Calculated properties

RPBE-D3//r2SCAN+rVV10 predicts that EtSH adsorbed on hydroxylated monoclinic ZrO2(-111), with 2.3 terminal OH, 2.3 bridging OH and 2.3 H2O per nm² (coverage 0.75 × 10¹⁴ cm⁻², molecular state) (remark: not checked against measurements) has an adsorption energy (negative if bound) of -0.81 eV.
rev-vdW-DF2 predicts that NiCp(NO) adsorbed on Al/Ni-terminated NiAl(110) precovered with 10.7 H per nm² (periodic surface cell of 0.94 square nanometres) (remark: this method missed its lab check on clean surfaces; the layer rearranges into a higher form than its reference, and a lower one may exist) has an adsorption energy E_ads (negative = bound) of -1.87 eV and a ΔE_ads relative to the clean surface (positive = weaker adsorption) of 0.23 eV.